Computed values

With rev-vdW-DF2, we obtain for a substitutional iron impurity at the chromium site in TiCrC2 (titanium chromium carbide) (space group R-3m) (on 1 of 7 sublattice sites) (remark: doubtful: it includes the strain energy of another functional's geometry) a substitution energy of 1.04 eV. With PET-OMat-S (machine-learned potential), we obtain for the Ti-Fe-Co compound Ti4Fe3Co (space group Im-3m) a formation energy of -0.41 eV/atom.